{"formula": "Ta5N6", "sg": "P6_3/mcm", "case": "migration of the Ca interstitial", "xc": "r2SCAN meta-GGA", "Bader charge of Ca (in the lowest state) [e]": 1.34, "magnetic moment of Ca (in the lowest state) [μB]": 0, "relaxation volume (in the lowest state) [Å³]": 10.9, "shortest Ca-N distance (in the lowest state) [Å]": 2.25}
{"formula": "added Ca atom in a-LaAlO3", "case": "charge +2 e, most stable site in each amorphous cell, cell-averaged", "xc": "r2SCAN meta-GGA", "remark": "a learned potential made the glass", "Bader charge of Ca [e]": 1.60, "net spin moment [μB]": 0.0}
{"formula": "NiAl", "sg": "Pm-3m", "case": "Al-site Ca (Ca_Al)", "xc": "r2SCAN meta-GGA", "Bader charge of Ca [e]": 1.14, "magnetic moment of Ca [μB]": 0, "relaxation volume [Å³]": 12.2, "shortest Ca-Ni distance [Å]": 2.62, "shortest Ca-Al distance [Å]": 2.92}
{"formula": "lone calcium adatom on suspended monolayer 1H-WSe2 with one W and three of its coordinating Se atoms missing, cut from the upper surface", "case": "adsorption minimum, atom coming from beneath the sheet", "xc": "r2SCAN+rVV10", "Bader charge of Ca [e]": 1.46, "Hirshfeld moment of Ca [μB]": 0.00, "net spin moment [μB]": 0.0, "shortest Ca-Se distance [Å]": 2.79, "shortest Ca-W distance [Å]": 3.11}